Simulation summary

Q: What does r²SCAN give for CoVB₂ (Pnma, No. 62)?
A: The V 3d partial density of states at the Fermi level per eV per V atom is 1.12, the Co 3d partial density of states at the Fermi level per eV per Co atom is 0.95 and the B 2p partial density of states at the Fermi level per eV per B atom is 0.10.